Calculated properties

According to hybrid DFT (HSE06), the (Cuᵢ–N_O) defect complex in alpha-quartz silicon dioxide [P3₂21] (charge +1, spin 1/2, about C1 symmetry, nucleus: Cu with 1 N at 1.82 Å and 3 O at 1.93 to 2.31 Å, part of the defect and with the most spin) (remark: transition-metal guests' couplings missed their lab check; much of the isotropic part may be the PAW potential's error; the orbital term is left out, and may be large) has a ⁶³Cu principal hyperfine coupling constant (smallest in magnitude) of 390 MHz, a ⁶³Cu principal hyperfine coupling constant (intermediate in magnitude) of 475 MHz, a largest-magnitude principal value of the ⁶³Cu hyperfine tensor of 1201 MHz and a ⁶³Cu Fermi contact term due to core polarisation of -178 MHz.